Calculated properties

Formula & Space group & Functional & Remark & Alloy formation enthalpy from the Amm2 parent compounds RbKAu$_2$SeS and RbNaAu$_2$SeS [meV/atom] \\
\hline
Rb2KNaAu4Se2S2 & Imm2 & HSE06 & doubtful: the cell and its end members may not have kept one structure & 3.720 \\